Simulation summary

Compound	Space group	Functional	Result
cesium silver bromide (Cs2AgBr3)	No. 62	r2SCAN+rVV10	average volume per atom 38.0 Å³/atom
lanthanum silver bromide (LaAgBr4)	No. 12	r2SCAN + SOC	valence-band spin splitting Δv 0.00 meV; α (VB spin splitting) 0.00 eV Å; spin-splitting energy ΔE (CB) 0.00 meV; spin-splitting parameter α of the conduction band 0.00 eV Å